DFT results

formula; case; functional; remark; impurity–vacancy binding energy with a neighboring V_Ru (positive values mean attraction) [eV]
substitutional Bi on the Ru site in amorphous Ru50Ta50; mean over sites; PBEsol on r2SCAN geometries; "not checked against measurements; a learned potential made the glass; some hops differ from the host atom's; only 1 site gave a value; sites were chosen for an easy hop of the host's atom"; 0.44